DFT results

We ran HSE06 on interstitial H next to interstitial O in 4H-SiC (space group P63mc) (in its lowest form at each charge) (remark: not checked against measurements) and found that its lowest principal value of the defect elastic dipole, q = -1, Fermi energy at the valence-band maximum (expansion positive) is 9.4 eV, its elastic dipole tensor, middle principal component, q = -1, E_F at VBM, positive if the defect expands the lattice is 13.2 eV and its most positive principal value of the elastic dipole tensor for charge state -1, Fermi level pinned at the VBM (positive for an expansive defect) is 31.9 eV.